Simulation summary

Compound  Functional  Remark  Result
amorphous Sn80Zr14Ge6 oxide  r2SCAN with HSE06's shift  a learned potential made the glass  computed Tauc gap 2.62 eV; refractive index at 633 nm 2.092
amorphous Al35Hf23Lu23Ti19 oxide  r2SCAN with HSE06's shift  a learned potential made the glass  computed Tauc gap 4.55 eV; refractive index at 633 nm 1.953
Ta-Zr-Ba-Si-O glass (cation ratio Ta:Zr:Ba:Si = 64:15:13:8)  DFT-r2SCAN  a learned potential made the glass  static dielectric constant 16.0
arsenic-selenium glass (27 at.% As and 73 at.% Se)  a learned potential  -  density 4.211 g/cm³; number density 32.57 atoms/nm³; mean coordination 2.272
In-Ge-Sn-Zn-O glass (cation ratio In:Ge:Sn:Zn = 46:22:19:13)  r2SCAN+rVV10  a learned potential made the glass  density 6.268 g/cm³; Young's modulus 105 GPa; mean coordination of the cations 5.38; mean bond length 2.060 Å; formation energy -1.76 eV/atom
Si$_{37.2}$O$_{39.6}$N$_{23.2}$ glass  r2SCAN with HSE06's shift  a learned potential made the glass  computed Tauc gap 5.35 eV; refractive index at 633 nm 1.709
Al-Si-O glass (cation ratio Al:Si = 68:32)  a learned potential  -  density 2.676 g/cm³; number density 79.55 atoms/nm³; mean coordination of the cations 4.282
Y-Ta-O glass (cation ratio Y:Ta = 71:29)  r2SCAN with HSE06's shift  a learned potential made the glass  computed Tauc gap 5.10 eV; refractive index at 633 nm 2.036
La$_{25.2}$Si$_{16.8}$O$_{30.7}$N$_{27.2}$ glass  r2SCAN with HSE06's shift  a learned potential made the glass  computed Tauc gap 3.60 eV; refractive index at 633 nm 2.167
Zn-Ge-In-O glass (cation ratio Zn:Ge:In = 67:25:8)  DFT-r2SCAN  a learned potential made the glass  static dielectric constant 11.4
Si$_{24.9}$Al$_{14.6}$O$_{38.1}$N$_{22.4}$ glass  r2SCAN+rVV10  a learned potential made the glass  density 2.934 g/cm³; Young's modulus 158 GPa; mean coordination of the cations 4.13; mean bond length 1.744 Å; formation energy -2.26 eV/atom
antimony-selenium-sulfur glass (43 at.% Sb, 13 at.% Se and 44 at.% S)  r2SCAN with HSE06's shift  a learned potential made the glass  refractive index at 1550 nm 3.057
ITO glass (Sn:In = 62:38)  DFT-r2SCAN  a learned potential made the glass  static dielectric constant 16.7
amorphous Ge37As11Te27Se25  r2SCAN+rVV10  a learned potential made the glass  density 5.004 g/cm³; Young's modulus 23.8 GPa; mean coordination 2.83; mean bond length 2.546 Å; formation energy -0.0253 eV/atom
germanium-antimony-tellurium-selenium glass (22 at.% Ge, 9 at.% Sb, 45 at.% Te and 24 at.% Se)  r2SCAN with HSE06's shift  a learned potential made the glass; this method failed a lab check: Tauc gap, between like materials  computed Tauc gap 0.788 eV
amorphous Al70Hf30 oxide  r2SCAN+rVV10  a learned potential made the glass  density 5.486 g/cm³; Young's modulus 153 GPa; mean coordination of the cations 5.11; mean bond length 1.920 Å; formation energy -3.38 eV/atom
amorphous Hf56Si37Al7 oxide  r2SCAN+rVV10  a learned potential made the glass  density 6.178 g/cm³; Young's modulus 103 GPa; mean coordination of the cations 5.24; mean bond length 1.945 Å; formation energy -3.37 eV/atom
glassy zirconium-nickel-tungsten-magnesium (44 at.% Zr, 21 at.% Ni, 20 at.% W and 15 at.% Mg)  DFT-r2SCAN  a learned potential made the glass  density 8.266 g/cm³; mean coordination 12.2; mean bond length 2.976 Å; formation energy 0.0606 eV/atom
Ta-Al-Hf-O glass (cation ratio Ta:Al:Hf = 65:20:15)  DFT-r2SCAN  a learned potential made the glass  static dielectric constant 14.8
Si/Sn-doped In$_2$O$_3$ glass (6 cation % Si and 6 cation % Sn)  r2SCAN+rVV10  a learned potential made the glass  density 6.590 g/cm³; Young's modulus 104 GPa; mean coordination of the cations 5.55; mean bond length 2.133 Å; formation energy -1.86 eV/atom
Si$_{27.7}$Al$_{10.8}$O$_{41.2}$N$_{20.3}$ glass  DFT-r2SCAN  a learned potential made the glass  formation energy -2.245 eV/atom
(Ta$_{0.58}$Nb$_{0.42}$)$_2$O$_5$ glass  DFT-r2SCAN  a learned potential made the glass  static dielectric constant 19.4
Y-Al-Hf-O glass (cation ratio Y:Al:Hf = 47:31:22)  DFT-r2SCAN  a learned potential made the glass  static dielectric constant 15.7
B-Mg-Al-O glass (cation ratio B:Mg:Al = 66:19:15)  r2SCAN+rVV10  a learned potential made the glass  density 2.329 g/cm³; Young's modulus 62.8 GPa; mean coordination of the cations 3.71; mean bond length 1.636 Å; formation energy -2.72 eV/atom
Ba-doped SiO$_2$ glass (12 cation % Ba)  r2SCAN with HSE06's shift  a learned potential made the glass  computed Tauc gap 6.86 eV; refractive index at 633 nm 1.500
amorphous Ge43Te39Se18  r2SCAN with HSE06's shift  a learned potential made the glass  refractive index at 1550 nm 4.196
germanium-silicon-tellurium glass (5 at.% Ge, 16 at.% Si and 79 at.% Te)  a learned potential  -  density 4.966 g/cm³; number density 27.46 atoms/nm³; mean coordination 2.544
Si-La-O glass (cation ratio Si:La = 71:29)  DFT-r2SCAN  a learned potential made the glass  static dielectric constant 9.60
(Al$_{0.65}$B$_{0.35}$)$_2$O$_3$ glass  r2SCAN with HSE06's shift  a learned potential made the glass  computed Tauc gap 6.34 eV; refractive index at 633 nm 1.623
amorphous Hf75Zr19Al6 oxynitride with 33% N  r2SCAN with HSE06's shift  a learned potential made the glass  computed Tauc gap 3.59 eV; refractive index at 633 nm 2.354
W-Pb-Te-O glass (cation ratio W:Pb:Te = 40:36:24)  r2SCAN with HSE06's shift  a learned potential made the glass  computed Tauc gap 3.83 eV; refractive index at 633 nm 2.167
amorphous Sn36In35Zn29 oxide  DFT-r2SCAN  a learned potential made the glass  static dielectric constant 15.5